First-principles data

Within r2SCAN+rVV10, a Mo atom (bonded to 6 F, and to O of the surface) of intact adsorbed MoF6 on pristine hexagonal La2O3(0001) (coverage 0.83 per nm²) (remark: partly dissociated, with a bond stretched by over 18%; at best metastable, as a reacted form is lower; a bond of the surface opens) is found to have a shortest bond length Mo-F of 1.84 Å, a longest bond length Mo-F of 2.16 Å, a bond length Mo-O (to the surface) of 1.74 Å and a height above the adsorbate-free surface's top heavy atom of 2.3 Å.